Calculated properties

compound	space group	functional	remark	E<sub>mix</sub> (ref. BN and AlN, both F-43m) [meV per atom]
AlBN2	P-4m2	rev-vdW-DF2	doubtful: it includes the strain energy of another functional's geometry	332.8
AlB<sub>3</sub>N<sub>4</sub>	No. 215	PET-MAD-S 1.6 (machine-learned potential)	-	307.8